Computed values

With r²SCAN+rVV10, we obtain for tetragonal Ba₃P₂ (space group I4̄2d, #122) a rigidity modulus of 19 GPa and a Young's modulus of 46 GPa.
With r2SCAN, we obtain for hexagonal ZnSc₄N₃ (space group P6₃/mmc, #194) a rigidity modulus of 75 GPa and a Young's modulus of 191 GPa.
With r²SCAN+rVV10, we obtain for triclinic Ca₂SnSiO₄IBr (space group P1̄, #2) a rigidity modulus of 12 GPa and a Young's modulus of 33 GPa.
Calculations on hexagonal Re₆CN (space group P6̄m2, #187) with r2SCAN yield a rigidity modulus of 226 GPa and a Young's modulus of 571 GPa.